surface-hydroxylated m-ZrO2(-111) (4.5 OH_br/nm²), surface Zr atom (bonded to 6 O, and to O of the adsorbate; 1.6 Å below the adsorbate-free surface's top heavy atom) beside intact adsorbed Mo(CO)6, coverage 0.75 per nm²
functional: r²SCAN ΔSCF on r²SCAN+rVV10 geometries
remark: its lab check passed, but had no case like this; less sure for a transition metal in a compound
Zr 3d5/2 BE shift from the substrate signal: -0.20 eV
Zr 3d5/2 XPS shift due to initial-state effects, measured from the substrate's own peak: -0.28 eV
final-state contribution to the Zr 3d5/2 core-level shift relative to the substrate peak: 0.08 eV